[r2SCAN meta-GGA] iridium ditelluride [C2/m]: shortest Ir–Te bond length = 2.61 Å
[r2SCAN+rVV10] Sr3SeS2 [P-3m1]: shortest Sr–S bond length = 3.02 Å, shortest Sr–Se bond length = 3.09 Å